First-principles data

GGA-PBEsol predicts that Ca2ZnNSb (P2_1/m) has a cell volume per atom of 21.1 A^3/atom.
PET-MAD-S 1.6 (machine-learned potential) gives Mg2Pt4AlGa3 (Fmm2) a cell volume per atom of 16.8 A^3/atom.
GGA-PBEsol gives BaLaTe2 (R-3m) a cell volume per atom of 36.4 A^3/atom.
r2SCAN+rVV10 predicts that Ti2NbNi3Cu3Al3 (Imm2) has a cell volume per atom of 13.0 A^3/atom.
GGA-PBEsol predicts that Cs2Rh2Se3S (Cm) has a cell volume per atom of 23.8 A^3/atom.
PET-OMat-S (machine-learned potential) predicts that BaNiPtP3 (P21/c) has a cell volume per atom of 21.8 A^3/atom.
HSE gives BeZn2SeTe2 (P3m1) a cell volume per atom of 24.8 A^3/atom.
rVV10 gives CuAgIrBr6 (R3) a cell volume per atom of 25.6 A^3/atom.
r²SCAN gives SrRh2Zn (R-3m) a cell volume per atom of 22.2 A^3/atom.
r2SCAN+D3(BJ) gives SrAs2F8 (C2/m) a cell volume per atom of 14.8 A^3/atom.
GGA-PBEsol gives Zr3GaO (Cmcm) a cell volume per atom of 16.5 A^3/atom.
GGA-PBEsol gives Sr2ZnPAs (Cmc21) a cell volume per atom of 25.3 A^3/atom.
GGA-PBEsol predicts that Y2Ag2Mg3 (C2/m) has a cell volume per atom of 22.7 A^3/atom.
PET-OMAD-S (machine-learned potential) gives SrCaPd6Ga (Cm) a cell volume per atom of 18.1 A^3/atom.
SG4 gives BaTl2MoWO8 (R3m) a cell volume per atom of 17.9 A^3/atom.
r²SCAN predicts that Mg6Sc6Zr2Ti (Fmmm) has a cell volume per atom of 23.0 A^3/atom.